Computed values

An O atom (in C4H13N2OSn; bonded to H and Sn; accepting an H bond from O, donating an H bond to O) of the adsorbed product of the step O-Sn(NMe2)3* + H2O → O-Sn(NMe2)2(OH)* + HNMe2 (earlier: Sn(NMe2)4 binds at O-H and loses NMe2 as HNMe2) on α-cristobalite SiO₂(101) slab with single (Q3) silanols at a coverage of 4.9 nm⁻² (at a coverage of 0.61/nm²) was studied in r²SCAN ΔSCF on r²SCAN+rVV10 geometries (remark: not checked against measurements; the product may have lower forms), where its O 1s core-level shift with respect to O bound to 2 H atoms in gaseous H₂O equals -2.16 eV, its ΔBE_initial(O 1s) vs. O bonded to 2 H in H₂O(g) equals 0.74 eV and its screening term in ΔE_B(O 1s) relative to O bound to 2 H in H₂O(g) equals -2.90 eV.
Within r²SCAN ΔSCF on HSE06 geometries, an O atom (bonded to 2 Si at 1.64 to 1.65 Å with an angle of 141°; 0.1 Å into the Si from the interface) in a stack of HfSiO4 on Si(001) (remark: atoms' shifts narrowly missed their lab check; one small model of the interface; includes this model's interface dipole) is found to have an E_B − ⟨E_B⟩ for O 1s (average taken inside the amorphous HfSiO₄) of -0.37 eV.
Within r²SCAN ΔSCF on r²SCAN+rVV10 geometries, an O atom (in C6H15O3Si; bonded to C and Si) of reacted Si(OEt)4 (split into C6H15O3Si (on Al and Ru) and C2H5O (on Al and Ru)) on clean RuAl(110) slab (at a coverage of 1.00/nm²) (remark: not checked against measurements; other products may be lower; the hole is probably overscreened in this small cell) is found to have a core-level O 1s binding-energy shift (relative to O bonded to C and Si in gaseous Si(OEt)4, after adding the adsorbate-free surface's work function) of -0.70 eV and a final-state (screening) part of the O 1s shift (relative to O bonded to C and Si in gaseous Si(OEt)4, after adding the adsorbate-free surface's work function) of -1.99 eV.
An O atom (bonded to 1 B at 1.37 Å and 1 Si at 1.61 Å with an angle of 129°; bonded to the added B; 4.2 Å into the amorphous SiO2 from the interface) at a Si dangling bond (backed by three O) with B in place of the Si (charge 0; 3.3 Å into the amorphous SiO2 from the interface) in a stack of SiO2 on Si(001) was studied in HSE06 ΔSCF (remark: atoms' shifts narrowly missed their lab check; one small model of the interface), where its oxygen 1s binding energy minus its average over the interior of the amorphous SiO₂ lacking the defect equals -0.03 eV.
An O atom (neighbours Ga at 1.81 Å (which has 4 O), Zn at 2.01 Å (4 O), In at 2.13 Å (5 O); 2.88 Å from the defect) at an O vacancy (charge 0; the missing O was bonded to 1 In and 2 Ga; nearest metals Ga at 1.5 Å, Ga at 1.7 Å, In at 2.4 Å, In at 3.2 Å and Ga at 3.6 Å) in amorphous InGaZnO₄ generated with a cooling rate of 3 K/ps was studied in HSE06 ΔSCF on r²SCAN geometries (remark: not checked against measurements; a learned potential made the glass), where its O 1s chemical shift in binding energy, referenced to the average of all O sites in the defect-free film equals -0.11 eV.
Within r²SCAN ΔSCF, an O atom (neighbours In at 2.03 Å (which has 5 O), In at 2.04 Å (4 O), In at 2.15 Å (6 O); 2.81 Å from the defect) at an O vacancy holding one H (charge -1; as H on metal; the missing O was bonded to 3 In and 1 Ga; nearest metals Ga at 1.7 Å, In at 2.4 Å, In at 2.6 Å, In at 2.9 Å and In at 3.4 Å) in amorphous InGaZnO_x (In/Ga/Zn molar ratio 3/1/1) (remark: not checked against measurements; a learned potential made the glass; it may ionize in a larger cell; metals trap two of the electrons, and in HSE06 such forms are almost never as stable as charge +1; includes a lasting rearrangement of the glass; without the cell's charged background, about 0.2 eV higher per unit of positive charge) is found to have an O 1s chemical shift in binding energy, referenced to the average of all O sites in the defect-free film of -1.09 eV.
Within HSE06 ΔSCF on r²SCAN geometries, a P–O defect pair (P_{Si}–O_{C}) in 4H-silicon carbide (4H polytype, charge +1, on the Si site with 4 C at 1.88 to 1.89 Å and the C site with 4 Si at 1.88 to 1.90 Å, atom: O with 3 Si at 1.78 to 1.82 Å, part of the defect) (remark: such values missed their lab check) is found to have an O 1s binding energy minus that of oxygen substituting for carbon in charge state +2 of -1.24 eV.
Within PBEsol ΔSCF on HSE06+D3(BJ) geometries, an O atom (bonded to 3 Hf at 2.06 to 2.11 Å; 1.5 Å into the amorphous HfO2 from the interface) in a stack of non-crystalline HfO₂ on top of a single WS₂ monolayer (remark: atoms' shifts narrowly missed their lab check; one small model of the interface) is found to have an E_B − ⟨E_B⟩ for O 1s (average taken inside the amorphous HfO₂) of -0.15 eV, an initial-state contribution to the O 1s core-level shift relative to the mean line inside the amorphous HfO₂ of -0.06 eV and a final-state part of the O 1s CLS (vs. a-HfO₂ interior mean) of -0.09 eV.
Within PBEsol ΔSCF on HSE06 geometries, an O atom (bonded to 3 Hf at 2.04 to 2.22 Å; 6.1 Å into the amorphous HfO2 from the interface) in a stack of HfO₂ on SiO₂ (both amorphous, model 2) (remark: atoms' shifts narrowly missed their lab check; one small model of the interface) is found to have an E_B − ⟨E_B⟩ for O 1s (average taken inside the amorphous HfO₂) of 0.20 eV, an initial-state contribution to the O 1s core-level shift relative to the mean line inside the amorphous HfO₂ of 0.24 eV and a final-state part of the O 1s CLS (vs. a-HfO₂ interior mean) of -0.04 eV.
A H–C defect pair (Hᵢ–C_{O}) in monoclinic zirconium dioxide (space group P2₁/c) (charge +1, on the O site with 3 Zr at 2.05 to 2.16 Å, atom: O with 1 C at 1.50 Å and 3 Zr at 2.18 to 2.23 Å, 1.5 Å from the defect) was studied in HSE06 ΔSCF on r²SCAN geometries (remark: such values missed their lab check), where its O 1s binding energy shift with respect to the corresponding site in the pristine bulk equals 1.93 eV and its O 1s binding energy minus its site-averaged value in the defect-free lattice equals 1.68 eV.
An O atom (bonded to 3 Hf at 1.98 to 2.31 Å; 4.9 Å from the defect's centre; 4.4 Å into the amorphous HfO2 from the electrode's outer plane) at an O vacancy (4.2 Å into the amorphous HfO2 from the electrode's outer plane) in a stack of TiN(001)/a-HfO₂/TiN(001) (+5.2 O/nm²) was studied in PBEsol ΔSCF on r²SCAN geometries (remark: atoms' shifts narrowly missed their lab check; one small model of the interface; the stack has a lower, rebuilt form; includes a wider rearrangement of the stack; the shift's zero is unsure by a few tenths of an eV), where its O 1s core-level shift (CLS) referenced to the average binding energy 3 to 5.5 Å from the metal in amorphous HfO₂ with the defect absent equals 0.47 eV, its initial-state binding-energy shift ΔE_init of O 1s w.r.t. the site average in pristine a-HfO₂ at a distance of 3 to 5.5 Å from the metal equals 0.50 eV and its final-state (screening) contribution to the O 1s binding-energy shift with respect to the mean peak position 3–5.5 Å from the metal in amorphous HfO₂ without the defect equals -0.03 eV.
An O atom (neighbours Zn at 2.07 Å (which has 4 O), In at 2.15 Å (5 O), In at 2.20 Å (5 O), In at 2.25 Å (5 O); 3.34 Å from the defect) at an O vacancy (charge +2; the missing O was bonded to 3 In and 1 Zn; nearest metals Zn at 1.9 Å, In at 1.9 Å, In at 2.6 Å, In at 2.9 Å and In at 3.0 Å) in amorphous InGaZnO_x (In/Ga/Zn molar ratio 3/1/2) was studied in HSE06 ΔSCF on r²SCAN geometries (remark: not checked against measurements; a learned potential made the glass; without the cell's charged background, about 0.2 eV higher per unit of positive charge), where its O 1s chemical shift in binding energy, referenced to the average of all O sites in the defect-free film equals 0.61 eV.
Within r²SCAN ΔSCF, an O atom (of a hydroxyl; neighbours Zn at 2.01 Å (which has 4 O), Zn at 2.12 Å (4 O), In at 2.14 Å (5 O); H at 1.011 Å; 1.01 Å from the defect) at interstitial H (charge +1; as a hydroxyl; nearest metals Zn at 2.3 Å, Zn at 2.4 Å, Zn at 2.4 Å, In at 2.5 Å and Zn at 2.6 Å) in amorphous In-Ga-Zn oxide (In:Ga:Zn = 1:1:4) (remark: a learned potential made the glass; includes a lasting rearrangement of the glass; without the cell's charged background, about 0.2 eV higher per unit of positive charge) is found to have an O 1s chemical shift in binding energy, referenced to the average of all O sites in the defect-free film of 1.45 eV.
Within HSE06 ΔSCF, an O atom (bonded to 3 Hf at 1.99 to 2.32 Å; 3.3 Å from the defect's centre; 3.0 Å into the amorphous HfO2 from the interface) at an O vacancy (charge +2; 4.2 Å into the amorphous HfO2 from the interface) in a stack of Si(001)–HfO₂ interface (remark: atoms' shifts narrowly missed their lab check; one small model of the interface; includes a wider rearrangement of the stack; atoms move off their sites; the defect has rebonded away from its first site; not converged with the cell's size) is found to have an oxygen 1s binding energy minus its average over the interior of the amorphous HfO₂ lacking the defect of 0.94 eV.
An O atom (in C4H10AlO; bonded to C and Al) of reacted AlMe2(OiPr) (split into C4H10AlFO (with F from the slab, on F) and CH3 (on Si)) on β-Si3N4(0001) with 6.0 F and 6.0 NH per nm² (at a coverage of 0.67/nm²) was studied in r²SCAN ΔSCF on r²SCAN+rVV10 geometries (remark: not checked against measurements; other products may be lower), where its O 1s BE shift (ref. O bound to C and Al in DMAI vapor) equals -0.75 eV, its initial-state part of the O 1s shift (relative to O bonded to C and Al in gaseous AlMe2(OiPr)) equals 0.01 eV and its final-state (screening) part of the O 1s shift (relative to O bonded to C and Al in gaseous AlMe2(OiPr)) equals -0.76 eV.
Within HSE06 ΔSCF on r²SCAN geometries, Mo on the Sn site (Mo_{Sn}) in tetragonal rutile tin dioxide (charge +2, atom: O with 1 Mo at 1.92 Å and 2 Sn at 2.17 to 2.18 Å, 1.9 Å from the defect) (remark: such values missed their lab check) is found to have an O 1s BE shift vs. pristine crystal of 1.06 eV.
An O atom (in CHO2; bonded to C, and to Hf of the surface) of reacted HCOOH (split into CHO2 (on Hf) and H (on O)) on hydroxylated (1̄11) surface of monoclinic HfO₂ (2.3 terminal OH/nm², 2.3 bridging OH/nm², 2.3 H₂O/nm²) (at a coverage of 0.76/nm²) was studied in PBEsol ΔSCF on r²SCAN+rVV10 geometries (remark: not checked against measurements; other products may be lower), where its ΔE_B(O 1s) relative to C-bonded O in HCOOH gas equals -1.96 eV.
Within HSE06 ΔSCF, an O atom (bonded to 3 Al at 1.82 to 1.95 Å; 5.2 Å from the defect's centre; 3.3 Å into the amorphous Al2O3 from the interface at the Ga face (0001) of Al0.25Ga0.75N) at an O vacancy (charge +2; 4.8 Å into the amorphous Al2O3 from the interface at the Ga face (0001) of Al0.25Ga0.75N) in a stack of Al₂O₃ on (0001) Al₀.₂₅Ga₀.₇₅N (remark: atoms' shifts narrowly missed their lab check; one small model of the interface; the glass has partly ordered; includes a wider rearrangement of the stack) is found to have an oxygen 1s binding energy minus its average over the interior of the amorphous Al₂O₃ lacking the defect of 0.95 eV.
Within r²SCAN ΔSCF, the O self-interstitial (Oᵢ) in cubic indium(III) oxide (charge -2, atom: O with 4 In at 2.14 to 2.21 Å and 6 O at 2.56 to 2.61 Å, part of the defect) (remark: such values missed their lab check) is found to have an O 1s BE shift vs. pristine crystal of -2.16 eV, an initial-state component of the oxygen 1s XPS chemical shift, referenced to the defect-free host of -2.24 eV and a core-hole screening component of the oxygen 1s XPS chemical shift vs. the defect-free crystal of 0.08 eV.
An O atom (neighbours Ga at 1.84 Å (which has 4 O), In at 2.21 Å (6 O), In at 2.36 Å (5 O)) in amorphous In-Ga-Zn oxide (In:Ga:Zn = 5:1:6) (defect-free, quenched sample 3) was studied in LAK ΔSCF on r²SCAN geometries (remark: not checked against measurements; a learned potential made the glass), where its O 1s chemical shift in binding energy, referenced to the average of all O sites in the defect-free film equals -0.01 eV.
Within HSE06 ΔSCF, an O atom (bonded to 1 Si at 1.63 Å and 1 Al at 1.73 Å with an angle of 161°; 3.3 Å from the defect's centre; 1.2 Å into the amorphous Al2O3 from the interface) at a Si dangling bond (backed by three Si) (charge -1; 0.2 Å into the Si from the interface) in a stack of Al2O3 on Si(001) (remark: atoms' shifts narrowly missed their lab check; one small model of the interface) is found to have an oxygen 1s binding energy minus its average over the interior of the amorphous Al₂O₃ lacking the defect of -1.59 eV.
An O atom (bonded to 1 Si at 1.63 Å, 1 Ga at 1.95 Å and 1 Zn at 1.98 Å; 0.2 Å into the amorphous InGaZnO4 from the interface) in a stack of non-crystalline SiO₂ layer over a non-crystalline InGaZnO₄ underlayer was studied in r²SCAN ΔSCF on HSE06 geometries (remark: atoms' shifts narrowly missed their lab check; one small model of the interface), where its E_B − ⟨E_B⟩ for O 1s (average taken inside the amorphous InGaZnO₄) equals 0.53 eV.
Within r²SCAN ΔSCF, Al on Ge's site in α-quartz GeO2 (space group P3121) (charge -1, atom: O with 1 Ge at 1.71 Å and 1 Al at 1.75 Å, 1.8 Å from the defect) (remark: such values missed their lab check) is found to have an O 1s BE shift vs. pristine crystal of -1.66 eV, an initial-state component of the oxygen 1s XPS chemical shift, referenced to the defect-free host of -1.88 eV and a core-hole screening component of the oxygen 1s XPS chemical shift vs. the defect-free crystal of 0.22 eV.
Within r²SCAN ΔSCF, the O atom (of those within 4 Å) whose 1s level changes most at an O vacancy (charge +2) in amorphous gallium-zinc oxide (1:1 Ga:Zn) (remark: not checked against measurements; a learned potential made the glass; without the cell's charged background, about 0.2 eV higher per unit of positive charge; some sites include a lasting rearrangement of the glass) is found to have an O 1s ⟨ΔE_b⟩ over 8 sites (zero at the mean O binding energy of the film without defects) of 0.59 eV, an E_b(O 1s, lowest of 8 sites) − E_b(O 1s, defect-free film mean) of -1.02 eV and an O 1s binding energy minus its mean over O atoms in the defect-free film, highest of 8 sites of 1.34 eV.